| Crystal | System | Method | Remark | net Bader charge of the carbon atom in the ground state [e] | max–min spread in initial-state C 1s chemical shifts among like atoms [eV] |
|---|---|---|---|---|---|
| distorted cubic TaN(100) without adsorbates | C atom (bonded to H, O and 2 C; one of 4 alike) of intact adsorbed Ti(OiPr)4, coverage 0.65 per nm² | r²SCAN on r²SCAN+rVV10 geometries | the thin slab distorts; the surface is metastable, as it has a lower form | 0.59 | 0.10 |